First-principles data

With B3LYP-D4/C-PCM, we obtain for the third transition state in the aqueous cleavage of the Si-F bond of Si(OSiH3)3-F (a cluster model of fluorinated SiO2) by water (helped by NH3) (3 further explicit waters, etchant at 1 mol/L, associative path; at this point: Si-F breaks) an internuclear distance of the scissile Si–F bond to the leaving group of 2.221 Å and an imag. freq. (abs. value) of 139 cm-1.
Calculations on gaseous SiF3(NCO)⁻ (doublet, anion of: trifluoro(isocyanato)silane) with ωB97X-D3(BJ) yield a center-to-ligand Si-F separation of 1.608 Å, a distance between Si and N of 1.645 Å, a F-Si-F bond angle of 103 degrees, a narrowest F–Si–N angle of 111 degrees and a widest angle at silicon between Si–F and Si–N bonds of 118 degrees.